monoclinic Na$_{2}$YSbO$_{4}$ (P2/m)
functional: DFT (PBEsol)
B$_{0}$: 85 GPa

A15 Ti$_{3}$Ir, +2.25% uniaxial strain along [110], other dimensions held
functional: revTPSS
theoretical bandgap energy: 0.0 eV
expt.: unstrained Ti3Ir (A15, Pm-3n): band gap = 0 eV (a metal, no gap)

rhombohedral CdGa$_{4}$Sb$_{4}$Se (R3m), -0.8% biaxial strain in the (0001) plane
functional: HSE06 hybrid DFT
theoretical minimum direct energy gap: 0.808 eV
E$_{strained}$ − E$_{unstrained}$: 1.606 meV per atom
average in-plane normal stress (+ tensile, − compressive): -0.986 GPa

monoclinic K$_{3}$GaH$_{2}$F$_{4}$ (C2/m)
functional: r2SCAN meta-GGA
V/N: 16 A^3/atom

Hf3TaTi4 (P4/mmm)
functional: DFT (PBEsol)
DOS within ~0.2 eV of E$_{F}$: 1.536 states/eV per atom

triclinic Ta$_{3}$WAs$_{4}$ (P-1)
functional: DFT-LDA
DOS within ~0.4 eV of E$_{F}$: 0.409 states/eV per atom

δ-Pd$_{2}$Al$_{3}$ (P-3m1)
functional: DFT (PBEsol)
V/N: 16 A^3/atom

tetragonal ordered Si$_{0.5}$Sn$_{0.5}$ (P4$_{1}$22)
functional: rSCAN
remark: doubtful: it includes the strain energy of another functional's geometry
formation energy from the elements: 0.2 eV atom⁻¹

monoclinic Pt$_{4}$Au$_{2}$Ag$_{3}$ (C2/m)
functional: PET-OMat-S (machine-learned potential)
remark: without LO-TO splitting
highest-frequency Γ mode without LO–TO splitting: 166 cm⁻¹

trigonal Zr$_{2}$RhCu$_{3}$Al$_{2}$ (P3m1)
functional: PET-OMat-S (machine-learned potential)
remark: without LO-TO splitting
highest-frequency Γ mode without LO–TO splitting: 325 cm⁻¹

orthorhombic Zn$_{2}$Al (Immm)
functional: DFT (PBEsol)
remark: doubtful
mean carrier speed at the Fermi energy: 12.79 10⁵ m/s

TaAs (I41md), -1% uniaxial strain along [100]
functional: r²SCAN+D3(BJ)-ATM
V/N: 17 A^3/atom